We ran LDA on Ti2MoRu (Fm-3m) and found that its minimum optical phonon frequency ω<sub>min</sub> at the Γ point (imaginary modes negative) is 186.0 cm-1.
We ran rev-vdW-DF2 on TiIr2Ga (Fm-3m) and found that its minimum optical phonon frequency ω<sub>min</sub> at the Γ point (imaginary modes negative) is -39.22 cm-1.